Calculated properties

compound	space group	system	method	remark	result
tetragonal Cd₄Pt₂Sr	P4₂/mnm	r2SCAN structure	hybrid DFT (HSE06)	-	ballistic conductance per unit area across the (001) plane 0.542 ×10¹⁵ S/m²; ballistic conductance per unit area across the (100) plane 0.430 ×10¹⁵ S/m²; ballistic conductance per unit area across the (110) plane 0.456 ×10¹⁵ S/m²; ballistic conductance per unit area across the (101) plane 0.561 ×10¹⁵ S/m²; ballistic conductance per unit area across the (111) plane 0.558 ×10¹⁵ S/m²
bare (0001) surface of α-Al₂O₃	-	etch step CCl4(g) → CCl3 (near the surface, with no covalent bond to it) + Cl (on 1 Al), where the CCl3 is held as a cation (CCl4 breaking its C-Cl bond), 1.37 nm² cell	transition-state theory on r2SCAN+rVV10	not checked against measurements	log10(rate/s⁻¹) per free site, from the gas at 1 Torr and 600 °C 3.6; log10 of the first-order rate constant in s⁻¹ for reaction of the adsorbed reactant at 25 °C 6.7; log10 of the first-order rate constant in s⁻¹ for reaction of the adsorbed reactant at 250 °C 9.2; log10 of the first-order rate constant in s⁻¹ for reaction of the adsorbed reactant at 600 °C 10.5
GaEt3 adsorbed on hydroxylated monoclinic ZrO2(-111), with 4.5 bridging OH per nm²	-	coverage 0.75 per nm², intact	r2SCAN+rVV10	a bond of the surface opens	Bader net charge on the adsorbed molecule or its fragments -0.04 e; vacuum energy level shift on adsorption 0.32 eV
Ru(101̄0) with a single Ru adatom	-	-	transition-state theory on PBEsol	the same calculation in r2SCAN+rVV10 missed its lab check on barriers; functionals disagree on its spin	k_hop per path along the easiest direction (T = 25 °C) 6100 s⁻¹; k_hop per path along the easiest direction (T = 100 °C) 410000 s⁻¹; k_hop per path along the easiest direction (T = 250 °C) 5.1e+07 s⁻¹; k_hop per path along the easiest direction (T = 400 °C) 7.3e+08 s⁻¹